According to PBE, HfTiO4 (space group P21212) (-3% biaxial strain in the (001) plane) has a lattice constant a of 4.590 Å, a lattice constant b of 4.961 Å, a lattice constant c of 5.863 Å, a density of 7.223 g/cm³, a mean distance to the nearest neighbour of 1.945 Å and a shortest distance from O to its first shell of neighbours of 1.885 Å. When unstrained HfTiO4 (Pbcn) is measured, the density is 7.21 g/cm³.

At the r2SCAN+D3(BJ) level, monoclinic Zr2TiSSe5 (space group Cm) (under an applied pressure of 1 GPa) shows a longest distance from Se to its first shell of neighbours of 2.685 Å and a change in volume of -2.824 %.

At the PBE level, cubic Mn11Fe12C6 (space group Fm-3m) shows a lattice constant a of 10.37 Å.

At the PET-MAD-S 1.6 (machine-learned potential) level, NbP (space group I41md) (+0.5% biaxial strain in the (100) plane) shows a volume of 16.1 Å³ per atom.